{"compound": "Sn replacing In, plus added F, near the interface of an amorphous HfO₂ layer on amorphous In₂O₃", "system": "6.6 angstroms inside the In₂O₃ (amorphous) from interface 1", "method": "r²SCAN", "remark": "one site in one model; a metastable level in HSE06; the glass itself may hold the carrier; the passivant doesn't stay bonded at the defect; includes a wider rearrangement of the stack; the same calculation in HSE06 missed its lab check", "ε(+1/0) − E_VBM, a-In₂O₃ [eV]": 0.22}